1. orthorhombic Ba-Pd compound Ba2Pd (space group Pnnm, orthorhombic): r²SCAN hyperbolic spectral bandwidth Δ(ħω) 0.00 eV, absorptive part ε_2 of the interband dielectric function averaged from 800 to 2500 nm 25